Calculated properties

| formula | symmetry | theory | r2SCAN Reuss-averaged bulk modulus at 300 K [GPa] |
|---|---|---|---|
| ScAl3Se6 (scandium aluminum selenide) | P-31c, #163 | r²SCAN, Reuss's bound at 300 K | 12.6 |